Calculated properties

Calculations on gaseous Si(nPr)Cl (name: chloro(propyl)silicon) with r²SCAN-D4//ωB97X-D3(BJ) (remark: not checked against measurements) yield a vertical ionization energy of 8.34 eV, an adiabatic ionization potential of 7.86 eV, a VEA of 0.84 eV and a vertical detachment energy (VDE) of the anion of 1.26 eV.

Calculations on gaseous SiN (name: silicon mononitride) with CCSD(T)//ωB97X-D3(BJ) (remark: not checked against measurements) yield a vertical ionization energy of 10.19 eV, a VEA of 3.17 eV and a vertical detachment energy (VDE) of the anion of 3.07 eV.

With ωB97M-V//ωB97X-D3(BJ), we obtain for gaseous Pt(cod) (name: (1,5-cyclooctadiene)platinum) (remark: not checked against measurements) a vertical ionization energy of 7.45 eV, an adiabatic ionization potential of 5.85 eV, a VEA of 0.54 eV, an electron affinity (adiabatic) of 0.60 eV and a vertical detachment energy (VDE) of the anion of 0.58 eV.

With ωB97M-V//ωB97X-D3(BJ), we obtain for gaseous Ru(MeCp)(NH2) (name: amido(methylcyclopentadienyl)ruthenium) (remark: not checked against measurements) a vertical ionization energy of 7.00 eV, an adiabatic ionization potential of 6.82 eV, an electron affinity (adiabatic) of 0.19 eV and a vertical detachment energy (VDE) of the anion of 0.30 eV.

Calculations on gaseous TiFCl3 (name: trichlorofluorotitanium) with r²SCAN-D4//ωB97X-D3(BJ) yield a vertical ionization energy of 11.38 eV.

Calculations on gaseous GeCl3(NHMe) (name: trichloro(methylamino)germane) with r²SCAN-D4//ωB97X-D3(BJ) (remark: not checked against measurements) yield a vertical ionization energy of 9.55 eV, an adiabatic ionization potential of 8.81 eV, an electron affinity (adiabatic) of 1.59 eV and a vertical detachment energy (VDE) of the anion of 3.26 eV.

With B2GP-PLYP-D3(BJ)//ωB97X-D3(BJ), we obtain for gaseous Mg(allyl) (name: (allyl)magnesium) (remark: not checked against measurements) a vertical ionization energy of 6.83 eV, an adiabatic ionization potential of 6.65 eV, a VEA of 0.80 eV, an electron affinity (adiabatic) of 0.99 eV and a vertical detachment energy (VDE) of the anion of 1.55 eV.

Calculations on gaseous Si(SiH3)3 (name: tris(silyl)silicon) with ωB97M-V//ωB97X-D3(BJ) (remark: not checked against measurements) yield a vertical ionization energy of 7.70 eV, a VEA of 1.72 eV, an electron affinity (adiabatic) of 2.54 eV and a vertical detachment energy (VDE) of the anion of 3.35 eV.

With B2GP-PLYP-D3(BJ)//ωB97X-D3(BJ), we obtain for gaseous Sc(MeCp)2 (name: bis(methylcyclopentadienyl)scandium) (remark: not checked against measurements) a vertical ionization energy of 4.88 eV and an adiabatic ionization potential of 4.83 eV.

Calculations on gaseous Mo(CO) (name: carbonylmolybdenum) with B2GP-PLYP-D3(BJ)//ωB97X-D3(BJ) yield a vertical ionization energy of 6.63 eV.

Calculations on gaseous Rh(hfac)(CO)2 (name: dicarbonyl(hexafluoroacetylacetonato)rhodium) with PBE0-D3(BJ)//ωB97X-D3(BJ) (remark: not checked against measurements) yield a vertical ionization energy of 9.01 eV, an adiabatic ionization potential of 8.80 eV, a VEA of 1.45 eV, an electron affinity (adiabatic) of 1.88 eV and a vertical detachment energy (VDE) of the anion of 2.22 eV.

With ωB97M-V//ωB97X-D3(BJ), we obtain for gaseous HNMe2 (name: dimethylamine) a vertical ionization energy of 8.93 eV and an adiabatic ionization potential of 8.19 eV.